La4Pd4CuAg (Pmma), (2+2) SL / r²SCAN / average bond length from Cu to its 2 closest atoms 2.661 angstrom